Simulation summary

otherwise hydrogen-terminated diamond(111), reaction PH3(g) → PH2* + H* (dissociative adsorption) at two neighbouring top atoms (bare C and bare C), slab model with a 0.88 nm² lateral cell
functional: HSE06-D3(BJ)//r²SCAN+rVV10
remark: r2SCAN+rVV10 missed its lab check on barriers; a spin crossing wasn't calculated; its electronic state is in doubt
transition-state energy relative to the adsorbed state: 0.05 eV
reverse barrier: 3.34 eV
maximum uphill energy along the reaction pathway, from any state to any later one: 0.05 eV

hydroxyl-covered α-Al2O3(1-102) bearing 4.1 bridging and 4.1 terminal OH per nm², C atom (bonded to H and 2 C; 2.4 Å above the adsorbate-free surface's top heavy atom; one of 2 alike) of intact adsorbed pyridine, 0.82 nm⁻² coverage
functional: r²SCAN ΔSCF on r²SCAN+rVV10 geometries
remark: not checked against measurements
core-level C 1s binding-energy shift (relative to C bonded to H and 2 C in gaseous pyridine, the lower in binding energy of 2 such): -0.60 eV
initial-state part of the C 1s shift (relative to C bonded to H and 2 C in gaseous pyridine, the lower in binding energy of 2 such): 0.38 eV
final-state (screening) part of the C 1s shift (relative to C bonded to H and 2 C in gaseous pyridine, the lower in binding energy of 2 such): -0.98 eV

amorphous Y2O3, reaction Y-O + H2 → Y-H + H-O of one molecule with one Y-O bond, at one 2.49 Å bond picked as typical, with the attacked Y bonded to 5 O, and the leaving O to 4 Y at angles of 102°, 114° and 115° to the bond
functional: PBE0-D3(BJ) on r²SCAN+rVV10 geometries
remark: a learned potential made the glass
calculated band gap at Γ of the host cell before the molecule is added: 5.94 eV

Sc adatom on free-standing monolayer 2H-MoTe2
functional: HSE06
remark: the same atoms are lower as another defect; not checked against measurements
E_form of the neutral defect relative to bulk hcp Sc: 2.30 eV

SiO2(101) (α-cristobalite, 4.9 single silanols/nm²), reaction O-Ti(C5Me5)(OMe)2* + H2O → O-Ti(C5Me5)(OH)(OMe)* + MeOH (co-reactant's ligand exchange; following O-H* + Ti(C5Me5)(OMe)3 → O-Ti(C5Me5)(OMe)2* + MeOH; the grafted Ti is bonded to one O of the surface), simulation box cross-sectional area: 1.63 nm2
functional: RPBE//r²SCAN+rVV10
remark: r2SCAN+rVV10 missed its lab check on barriers
transition-state energy above the adsorbed reactants: 1.05 eV
transition-state energy relative to the separated reactants: 0.76 eV
reverse barrier from the adsorbed products: 0.07 eV
effective barrier with desorption included (largest climb from any state to a later one along the reaction path): 1.05 eV

amorphous Na2Si2O5, one H2O molecule, at one cell's lowest site, centred 0.79 Å from the nearest atom of the undisturbed glass, closest contact H to O 1.51 Å
functional: rev-vdW-DF2 on r²SCAN+rVV10 geometries
remark: not checked against measurements; a learned potential made the glass; bonds of the glass change; for the intact gas, which may also react with the glass
solution energy (relative to the free gas, negative if bound): -0.90 eV

amorphous Ga-Zn oxide (Ga:Zn = 1:1), O atom (bonded to 1 Ga and 2 Zn; to 1 Ga and 3 Zn without the defect; 3.89 Å from the defect) at interstitial H (charge +1; as a hydroxyl; nearest metals Zn at 2.4 Å, Zn at 2.4 Å, Zn at 2.4 Å, Zn at 2.7 Å and Ga at 2.7 Å)
functional: HSE06 on r²SCAN geometries
remark: such values missed their lab check; a learned potential made the glass
nuclear quadrupole coupling constant C_Q of ¹⁷O: -4.13 MHz

reaction of H3PO4 with Si(OH)3–N(CH3)SiH3 (model compound for SiCN) that cleaves the Si–N linkage in aqueous solution, associative attack at 1 molar etchant, with 3 more water molecules included explicitly
functional: ωB97M-V/SMD//B3LYP-D4
remark: this method missed its lab check
reactant-complex free energy at 25 °C, referenced to the free reactants: 12.9 kJ/mol
Gibbs free energy of the first transition state (Si-O bond formation) relative to the separated reactants at 25 °C: 31.6 kJ/mol
G(adduct intermediate) − G(separated reactants) at 25 °C: -3.5 kJ/mol
relative Gibbs energy of the post-reaction complex (25 °C, separated reactants as zero): -52.1 kJ/mol

zinc-blende ZnS (F-43m, cubic), Mn(i) diffusion, path: the lowest for long-range travel, charge +2
functional: HSE06
remark: not checked against measurements
migration barrier Em: 0.84 eV
pressure derivative of the migration barrier, dE_m/dP: 1.3 Å3
slope of migration energy vs. tensile biaxial strain in the (001) plane: -5 meV/%
lower limit over orientations of the slope of hopping barrier versus tensile strain, uniaxial loading along [110]: -15 meV/%
upper limit over orientations of the slope of hopping barrier versus tensile strain, uniaxial loading along [110]: 10 meV/%

reaction NiCp(NO)* → Ni(Cp)* + NO* on Ni-terminated δ-Ni2Si(100) (axes b < a < c) precovered with 2.9 N(CH3)2 per nm², slab area 1.05 × 10⁻¹⁴ cm² per cell
functional: rev-vdW-DF2
remark: the barrier may be too high, as the path starts above the reactants' lowest state; the layer rearranges into a higher form than its reference, and a lower one may exist
d(Ni–O) at the transition state for the bond being cleaved: 2.29 angstrom
absolute value of the transition-state imaginary frequency, frozen slab: 70 1/cm
Q_ads^TS (Bader, net): -1.41 e
zero-point energy correction to the forward activation energy: -0.04 eV

HfZrO4 (Pc), F on O's site next to Sc on Hf's site, an ordered alloy, in its lowest form at each charge
functional: HSE06
remark: the supercell may bias an open shell's anisotropy; a charge isn't stable at this strain; not checked against measurements
formation energy at -2% (001) biaxial strain relative to the unstrained crystal, charge state -1, Fermi level at the valence band maximum: 43 meV

monoclinic Ga2O3, (N(O) + Li(Ga)) complex, charge +2, spin 1/2, on the Ga site with 4 O at a mean 1.84 Å and the O site with 3 Ga at a mean 1.87 Å, about C1 symmetry, nucleus: O with 4 Ga at 1.88 to 2.10 Å, 3.63 Å from the atom with the most spin
functional: HSE06
oxygen-17 hyperfine interaction tensor eigenvalue closest to zero: -5.44 MHz
¹⁷O HFC principal value Aii (second largest in magnitude): -5.61 MHz
oxygen-17 hyperfine interaction tensor eigenvalue farthest from zero: -9.18 MHz
core-polarization contribution to the ¹⁷O isotropic hyperfine coupling constant: 0.76 MHz